Simulation summary

crystal  space group  case  method  remark  result
(Gd, Ta) co-doped monoclinic ZrO2 (P21/c) with 3.12% Gd and 3.12% Ta on the cation sites  -  σ = 0, single SQS configuration, Zr30GdTaO64  DFT-PBEsol  not checked against measurements  energy relative to the polar Pca21 phase -48.7 meV per formula unit
zinc-blende BP  F-43m  Mg on B's site, charge -1, no free-carrier scattering, 1e20 defects/cm³  HSE06 (partly with r²SCAN force constants) + T-matrix and Boltzmann transport  the same calculation in r2SCAN missed its lab check on dopants that give free carriers  mean phonon-defect scattering rate from the mass change alone (1.5 THz) 0.0065 ns⁻¹; mean phonon-defect scattering rate from the mass change alone (2 THz) 0.021 ns⁻¹; mean phonon-defect scattering rate from the mass change alone (3 THz) 0.12 ns⁻¹; mean phonon-defect scattering rate from the mass change alone (4 THz) 0.44 ns⁻¹; mean phonon-defect scattering rate from the mass change alone (6 THz) 4.4 ns⁻¹; mean phonon-defect scattering rate from the mass change alone (8 THz) 16 ns⁻¹
4H-SiC  P63mc  native carbon interstitial, 4H polytype, charge +1, spin 1/2, about C1 symmetry, nucleus: Si with 4 C at 1.82 to 1.87 Å, 1.82 Å from the atom with the most spin  DD-PBE0 on HSE06 geometries  the isotropic part lacks core polarization  isotropic ²⁹Si hyperfine coupling a -28.4 MHz; axial ²⁹Si hyperfine coupling b (A∥ = a + 2b) -3.96 MHz
glassy HfF4  -  reaction Hf(hfac)2* + F* + Hhfac(g) → Hf(hfac)3* + HF(g) at a top Hf atom (originally bonded to 6 F), 1.39 nm² supercell  RPBE//r²SCAN+rVV10  not checked against measurements; a state may be metastable; crowded by its periodic images; includes a rearrangement of the surface; one site of one small amorphous model  reaction energy of the ligand's uptake 1.92 eV
W  Im-3m  exchange of a solute V atom with a neighboring W vacancy, d = 2.74 Å, Δ(x, y, z) = (0.5, 0.5, 0.5) in fractional coordinates  DFT-r2SCAN  not checked against measurements  energy barrier 1.65 eV
wurtzite-type Al0.67Sc0.33N with boron substituted on 8.33% of the cation sites  -  (0001) film, +3% biaxial strain, one Al28Sc16B4N48 SQS, single-domain  DFT (LDA)  not checked against measurements  piezoelectric constant e31 -0.85 C/m²; piezoelectric constant e15 -0.10 C/m²; piezoelectric constant e31,f of a clamped film -5.82 C/m²
subsurface H interstitial at the Si-terminated CoSi2(111) surface  -  2.0 H/nm², most stable site at depth ≤ 2.58 Å  r²SCAN+rVV10 on rescaled rev-vdW-DF2 geometries  the same calculation in rev-vdW-DF2 missed its lab check on pure metals; the thin clean slab is slightly more stable with its upper planes slid  absorption energy (H taken from gaseous ½ H2, negative if exothermic) 0.78 eV; energy relative to H on the surface 1.30 eV
clean AlN(10-10) slab  -  O atom (bonded to H and C; donating an H bond to N) of intact adsorbed acetic acid, coverage 1.08 × 10¹⁴ cm⁻²  PBEsol ΔSCF on r²SCAN+rVV10 geometries  not checked against measurements; at best metastable, as a reacted form is lower  core-level O 1s binding-energy shift (relative to O bonded to H and C in gaseous AcOH) -3.77 eV
loss of one H atom from adsorbed CH2CHCH to the Ni/Si-terminated NiSi(111) surface, leaving CHCHCH* and H*  -  -  RPBE//rev-vdW-DF2  not checked against measurements  reaction energy (each species adsorbed separately) -0.31 eV
H-covered Si(001)-2×1, with one P atom just under the site  -  reaction H* + H* → H2(g) (recombinative desorption) at the two atoms of one dimer (Si-H and Si-H), 2.36 nm² cell  HSE06-D3(BJ)//r²SCAN+rVV10  not checked against measurements  desorption energy of the gaseous product 0.06 eV
OH-terminated amorphous SiO2 (4.1 OH nm⁻²)  -  reaction O-H* + B2H6 → O-BH2* + BH3* + H2 (with further changes of bonds), surface cell area 1.45 nm²  ωB97M-V//r²SCAN+rVV10  r2SCAN+rVV10 missed its lab check on barriers; one patch of a glass that a learned potential made; other bonds change too; the slab has a lower form  activation barrier (from the adsorbed state) 0.98 eV; transition-state energy (relative to the separated reactants) 0.56 eV
In-Zn-O in the amorphous phase (In:Zn at. ratio 1:1)  -  O atom (bonded to 3 In and 1 Zn; 2.49 Å from the defect) at interstitial H (charge -1; as a hydroxyl; nearest metals Zn at 2.3 Å, In at 2.5 Å, In at 2.6 Å, In at 2.8 Å and In at 2.8 Å)  HSE06 on r²SCAN geometries  such values missed their lab check; a learned potential made the glass; metals trap two of the electrons, and in HSE06 such forms are almost never as stable as charge +1; includes a lasting rearrangement of the glass  quadrupole coupling C_Q of ¹⁷O -1.58 MHz